With r²SCAN on HSE06 geometries, we obtain for an O vacancy adjacent to a Ti-on-Hf substitution in monoclinic hafnia (space group #14) (charge -2, spin 1, on the O site with 4 Hf at a mean 2.20 Å, about C1 symmetry, nucleus: O with 2 Hf at 1.98 to 2.04 Å and 1 Ti at 2.17 Å, 2.17 Å from the atom with the most spin) (remark: in a test radical the isotropic part was over 25% off the all-electron value) an a_iso(¹⁷O) of 0.45 MHz and a ¹⁷O anisotropic HFCC A_aniso (A∥ = A_iso + 2A_aniso) of -0.65 MHz.
Calculations on a Nb-on-Si substitution in low quartz (silicon dioxide) (charge -1, spin 1, about C2 symmetry, nucleus: O with 1 Si at 1.58 Å and 1 Nb at 1.97 Å, 1.97 Å from the atom with the most spin, mean of 2 alike) with r²SCAN on HSE06 geometries (remark: in a test radical the isotropic part was over 25% off the all-electron value) yield an a_iso(¹⁷O) of -0.44 MHz and a ¹⁷O anisotropic HFCC A_aniso (A∥ = A_iso + 2A_aniso) of -2.04 MHz.